Calculated properties

Compound & Symmetry & Theory & Result \\
\hline
Sr3Pb3SnS8 & R-3m & r2SCAN+rVV10 shifted to the HSE06 gap & calculated E$_{onset}$ − E$_{g}$ 1.24 eV; energy at which direct absorption first reaches 10 per micrometre 3.86 eV; 589 nm absorption coefficient due to k-conserving transitions 0.15 per μm; limiting efficiency of a 0.5-micrometre-thick solar cell based on the direct absorption spectrum 7.4 % \\
LaYCu2O4 & P-3m1 & r²SCAN & first-order pressure coefficient of the electronic gap 5.2 meV/GPa; calculated band gap volume deformation potential -0.59 eV; calculated logarithmic volume derivative of the minimum direct bandgap -0.28 eV; bulk modulus 114 GPa \\
UOs$_{3}$ & Pm$\bar{3}$m & r²SCAN & average volume of uranium atoms by Bader partitioning 15.6 Å^3; average volume of osmium atoms by Bader partitioning 16.2 Å^3 \\
Sc$_{6}$Ag$_{5}$ & Immm & r²SCAN & minimum Sc–Ag interatomic distance 2.88 Å \\
rhombohedral Gd$_{2}$Fe$_{17}$ & R$\bar{3}$m & r²SCAN & Gd atomic magnetic moment μ(Gd) -7.42 μ_B \\
AgPuF6 & P-31c & r²SCAN & Pu spin moment magnitude (with SOC) 2.60 μ_B; net spin moment μ$_{S}$ from a spin-orbit calculation 2.84 μB per formula unit \\
Ba$_{3}$Bi$_{4}$ & Fdd2 & r2SCAN+rVV10 & electron band mass 0.27 m0 \\
Ba$_{3}$CdTa$_{2}$O$_{9}$ & P$\bar{3}$m1 & r2SCAN shifted to the HSE06 gap & refractive index perpendicular to the c axis at 589 nm 2.08; refractive index along the c axis at 589 nm 2.07 \\
Zr$_{12}$ZnAl$_{3}$ & P4/mmm & r²SCAN & DOS at E$_{F}$ 0.80 per eV per atom \\
LaGa$_{2}$Al & C2/m & r²SCAN & C$_{11}$ 163 GPa; C$_{12}$ 34.5 GPa; C$_{13}$ 33.4 GPa; C$_{22}$ 140 GPa; C$_{23}$ 47.8 GPa; C$_{33}$ 150 GPa \\
Ba$_{2}$MnTe$_{3}$ & Cmcm & r2SCAN+rVV10 & hull distance 57 meV per atom; cohesive energy per atom 4.13 eV/atom; ρ 5.15 g/cc; energy of formation including the spin-orbit interaction -1.553 eV/atom \\
Ta$_{4}$Nb$_{3}$Pd & P4/mmm & r²SCAN & ΔH$_{f}$ -0.1 eV/atom \\
Ca$_{3}$Ag$_{4}$Ga$_{4}$ & Immm & r²SCAN & ε″ (interband, 0.5 eV) 93; ε″ (interband, 0.75 eV) 49; ε″ (interband, 1 eV) 27; ε″ (interband, 1.25 eV) 18; ε″ (interband, 1.5 eV) 13; ε″ (interband, 2 eV) 8.8 \\
LiBiOS & Pca2$_{1}$ & r2SCAN+rVV10 shifted to the HSE06 gap & refractive index n$_{a}$ at 589 nm 5.30; index of refraction for b-polarized light (589 nm) 2.45; refractive index along the c axis at 589 nm 5.49 \\
Ir$_{2}$PdZn$_{4}$ & I4/mmm & r²SCAN & free-carrier plasma energy without interband screening 4.48 eV; minimum principal-axis bare plasma energy ħω_p,min 3.58 eV; position of the lowest plasmon resonance 12.92 eV; plasmonic quality factor −ε$_{1}$/ε$_{2}$ at 633 nm 0.17; solar energy absorption of an opaque layer 42 %; light transmittance τ$_{v}$ of a 10 nm layer 30 % \\
TaPNCl$_{7}$ & P2$_{1}$/c & HSE06 & calculated band gap 4.4 eV \\